IrAgZn2 (space group P4/mmm) / r2SCAN / field gradient Vzz (Ir) -13.7 ×10²¹ V/m² / field gradient's asymmetry (Ir) 0.00 / quadrupole coupling size (Ir) 271 MHz / highest NQR line (Ir) 135 MHz
Mg5PtIn (space group P4/mmm) / r2SCAN / field gradient Vzz (Pt) 2.49 ×10²¹ V/m² / field gradient's asymmetry (Pt) 0.00
Pt4Cu3Al (space group I4/mmm) / r2SCAN / field gradient Vzz (Pt) 11.8 ×10²¹ V/m² / field gradient's asymmetry (Pt) 0.79
PdPtBi (space group C2/m) / r2SCAN / field gradient Vzz (Pt) -1.52 ×10²¹ V/m² / field gradient's asymmetry (Pt) 0.67
gold (Au) (space group I4/mmm) / r2SCAN / field gradient Vzz (Au) -4.67 ×10²¹ V/m² / field gradient's asymmetry (Au) 0.00 / quadrupole coupling size (Au) 61.7 MHz / highest NQR line (Au) 30.9 MHz
SrAuAl6 (space group P4/mmm) / r2SCAN / field gradient Vzz (Au) 2.66 ×10²¹ V/m² / field gradient's asymmetry (Au) 0.00 / quadrupole coupling size (Au) 35.1 MHz / highest NQR line (Au) 17.6 MHz
LaAuO2 (space group P63/mmc) / r2SCAN / field gradient Vzz (Au) -44.2 ×10²¹ V/m² / field gradient's asymmetry (Au) 0.00
Ba2Au4In2Ga (space group I4/mmm) / r2SCAN / field gradient Vzz (Au) -27.9 ×10²¹ V/m² / field gradient's asymmetry (Au) 0.28
Ca2Pd4AuAs3 (space group P-4m2) / r2SCAN / field gradient Vzz (Au) 4.37 ×10²¹ V/m² / field gradient's asymmetry (Au) 0.00
CaAu6Si2 (space group P4/mmm) / r2SCAN / field gradient Vzz (Si) 0.72 ×10²¹ V/m²
ErIrGa (space group Pnma) / r2SCAN / field gradient Vzz (Ir) 26.3 ×10²¹ V/m² / field gradient's asymmetry (Ir) 0.17 / quadrupole coupling size (Ir) 520 MHz / highest NQR line (Ir) 261 MHz
BaPtSb (space group P63/mmc) / r²SCAN+rVV10 / field gradient Vzz (Pt) 20.0 ×10²¹ V/m² / field gradient's asymmetry (Pt) 0.00
BaNiPtIn2 (space group P4/nmm) / r2SCAN / field gradient Vzz (Pt) -9.93 ×10²¹ V/m² / field gradient's asymmetry (Pt) 0.00
Ca2IrPtGe4 (space group Amm2) / r2SCAN / field gradient Vzz (Ir) -10.4 ×10²¹ V/m² / field gradient's asymmetry (Ir) 0.47 / quadrupole coupling size (Ir) 206 MHz / highest NQR line (Ir) 106 MHz / field gradient Vzz (Pt) -9.19 ×10²¹ V/m² / field gradient's asymmetry (Pt) 0.29
Sc4Ir2Zn (space group R-3m) / r2SCAN / field gradient Vzz (Ir) 5.59 ×10²¹ V/m² / field gradient's asymmetry (Ir) 0.00 / quadrupole coupling size (Ir) 110 MHz / highest NQR line (Ir) 55.1 MHz
La4Ru2Au (space group Cc) / r2SCAN / field gradient Vzz (Au) 31.8 ×10²¹ V/m² / field gradient's asymmetry (Au) 0.83 / quadrupole coupling size (Au) 420 MHz / highest NQR line (Au) 233 MHz
Ca3PtZn (space group P21/c) / r2SCAN / field gradient Vzz (Pt) -19.5 ×10²¹ V/m² / field gradient's asymmetry (Pt) 0.88
Ca4PtGe3 (space group Pmm2) / r2SCAN / field gradient Vzz (Pt) 13.0 ×10²¹ V/m² / field gradient's asymmetry (Pt) 0.63
LaAuBi2 (space group P4/nmm) / r²SCAN+rVV10 / field gradient Vzz (Au) -3.73 ×10²¹ V/m² / field gradient's asymmetry (Au) 0.00
Ti2MnPt (space group P4/mmm) / r2SCAN / field gradient Vzz (Pt) 14.2 ×10²¹ V/m² / field gradient's asymmetry (Pt) 0.00
Y5Mg (space group C2/m) / r2SCAN / field gradient Vzz (Mg) 0.38 ×10²¹ V/m² / field gradient's asymmetry (Mg) 0.06 / quadrupole coupling size (Mg) 1.80 MHz / highest NQR line (Mg) 0.541 MHz
CrCoIr2 (space group Cmcm) / r2SCAN / field gradient Vzz (Ir) 7.91 ×10²¹ V/m² / field gradient's asymmetry (Ir) 0.67 / quadrupole coupling size (Ir) 156 MHz / highest NQR line (Ir) 83.7 MHz
BaSr8Au4 (space group C2/m) / r2SCAN / field gradient Vzz (Ba) 1.11 ×10²¹ V/m² / field gradient's asymmetry (Ba) 0.27 / quadrupole coupling size (Ba) 6.33 MHz / highest NQR line (Ba) 3.21 MHz
CeGeOS2 (space group P2_1/m) / r2SCAN / field gradient Vzz (Ge) -6.10 ×10²¹ V/m² / field gradient's asymmetry (Ge) 0.61 / quadrupole coupling size (Ge) 28.9 MHz / highest NQR line (Ge) 4.67 MHz / field gradient Vzz (O) 0.75 ×10²¹ V/m² / field gradient's asymmetry (O) 0.70